Within OFR2, PdYP (space group P63/mmc) (ε_biax = +3% in the (0001) plane) is found to have an energy relative to the unstrained structure of 24.60 meV per atom and an avg. in-plane stress (+ = tension) of 7.260 GPa.
Within SCAN, OsVLiGe (space group F-43m) is found to have an enthalpy of formation of -0.46 eV/atom.